Computed values

Compound; Symmetry; Functional; Convex hull distance ΔE_hull [meV atom⁻¹]; Cohesion energy [eV per atom]; Volumetric mass density [g/cm^3]; Formation energy E_f calculated with spin–orbit coupling (SOC) [eV per atom]
AgBi(IO3)4; Cc; r²SCAN+rVV10; 3; 3.07; 6.10; -0.480